{"formula": "PdSi", "sg": "Pnma", "case": "free-standing 1.12 nm thick (100) film, 16 atomic layers, both faces Si-terminated and cut 0.97 Å above the next Pd layer, 300 K, current along [010]", "xc": "PBEsol on rescaled r2SCAN geometries", "remark": "not checked against measurements", "ballistic conductance per unit width [G₀/nm]": 6.08, "specific ballistic conductance Gb/A [×10¹⁵ S/m²]": 0.424, "ballistic conductance per area normalized to the bulk value": 0.850, "σ/σ_bulk (same constant τ)": 0.630}